Calculated properties

CdCoIO₆ [P312] by r²SCAN shifted to the HSE06 gap → refractive index at 589 nm (across c) 2.21, refractive index at 589 nm (along c) 2.01
Sr₄AsSe₂I [P2/m] by r²SCAN+rVV10 shifted to the HSE06 gap → refractive index at 589 nm (at 53° from c) 2.57, refractive index at 589 nm (along b) 2.57, refractive index at 589 nm (at 34° from a) 2.78